Computed values

beta-silicon nitride [P6$_{3}$/m], missing N atom (v$_{N}$), net charge -1, at the N lattice position having 3 Si atoms 1.73 to 1.74 Å away
functional: r2SCAN
remark: such values missed their lab check; the frozen core may make Si's shifts 10 to 20% too large
initial-state Si 2p core-level binding energy shift relative to the pristine crystal for an atom 1.3 Å from the defect center: -0.50 eV
ΔE$_{B}$(Si 2p) relative to the perfect crystal (initial state, mean of 2 atoms 1.7 Å from the defect centre): -1.35 eV
initial-state Si 2p core-level binding energy shift relative to the pristine crystal for an atom 3.1 Å from the defect center: -0.59 eV
initial-state Si 2p core-level binding energy shift relative to the pristine crystal for an atom 3.2 Å from the defect center: -0.38 eV
ΔE$_{B}$(Si 2p) relative to the perfect crystal (initial state, mean of 2 atoms 4.5 Å from the defect centre): -0.72 eV

diamond cubic silicon [Fd$\bar{3}$m], Sn–Li defect pair (Sn$_{Si}$–Li$_{i}$), charge state +1
functional: r2SCAN
remark: such values missed their lab check; one k-point can split like atoms by about 0.3 eV; the frozen core may make Si's shifts 10 to 20% too large
ΔE$_{B}$(Si 2p) relative to the perfect crystal (initial state, mean of 2 atoms 2.1 Å from the defect centre): 0.41 eV
ΔE$_{B}$(Si 2p) relative to the perfect crystal (initial state, mean of 4 atoms 3.1 Å from the defect centre): 0.44 eV
ΔE$_{B}$(Si 2p) relative to the perfect crystal (initial state, mean of 2 atoms 3.4 Å from the defect centre): 0.53 eV
ΔE$_{B}$(Si 2p) relative to the perfect crystal (initial state, mean of 2 atoms 3.5 Å from the defect centre): 0.18 eV
initial-state Si 2p core-level binding energy shift relative to the pristine crystal for an atom 4.1 Å from the defect center: 0.45 eV
ΔE$_{B}$(Si 2p) relative to the perfect crystal (initial state, mean of 3 atoms 4.9 Å from the defect centre): 0.21 eV

4H-SiC [P63mc], As on Si's site, 4H polytype, charge +1, on the Si site with 4 C at 1.88 to 1.89 Å
functional: r2SCAN
remark: such values missed their lab check; the frozen core may make Si's shifts 10 to 20% too large
ΔE$_{B}$(Si 2p) relative to the perfect crystal (initial state, mean of 11 atoms 3.1 Å from the defect centre): 0.44 eV

alpha-quartz silica [P3$_{2}$21], C–H defect pair (C$_{O}$–H$_{i}$), charge state +1
functional: r2SCAN
remark: such values missed their lab check; the frozen core may make Si's shifts 10 to 20% too large
initial-state Si 2p core-level binding energy shift relative to the pristine crystal for an atom 2.1 Å from the defect center: 1.08 eV
initial-state Si 2p core-level binding energy shift relative to the pristine crystal for an atom 2.2 Å from the defect center: 1.01 eV
initial-state Si 2p core-level binding energy shift relative to the pristine crystal for an atom 3.1 Å from the defect center: 0.87 eV
initial-state Si 2p core-level binding energy shift relative to the pristine crystal for an atom 3.4 Å from the defect center: 0.78 eV

orthorhombic Si$_{2}$N$_{2}$O (disilicon dinitride oxide) [Cmc2$_{1}$], B–H defect pair (B$_{Si}$–H$_{i}$), charge state 0
functional: r2SCAN
remark: such values missed their lab check
initial-state Si 2p core-level binding energy shift relative to the pristine crystal for an atom 3.8 Å from the defect center: -0.15 eV
initial-state N 1s core-level binding energy shift relative to the pristine crystal for an atom 3.8 Å from the defect center: 0.01 eV
initial-state O 1s core-level binding energy shift relative to the pristine crystal for an atom 3.9 Å from the defect center: 0.12 eV
initial-state N 1s core-level binding energy shift relative to the pristine crystal for an atom 4.2 Å from the defect center: -0.13 eV